First-principles data

PET-MAD-S 1.6 (machine-learned potential) predicts that ordered Sn0.4375Ge0.4375Si0.125 in P3m1, trigonal (-3% biaxial strain in the (10-10) plane) has a V/N of 27 Å³/atom. DFT-PBEsol predicts that ordered Fr4Zr0.5Ti0.5Te4 in Amm2, orthorhombic has a V/N of 50 Å³/atom. DFT-r2SCAN predicts that TiMnPd6 in P4/mmm, tetragonal (at 10 GPa) has a V/N of 14 Å³/atom. PET-OMAD-S (machine-learned potential) gives LaLuAl2O6 in P4/mmm, tetragonal (at 12 GPa) a V/N of 10 Å³/atom.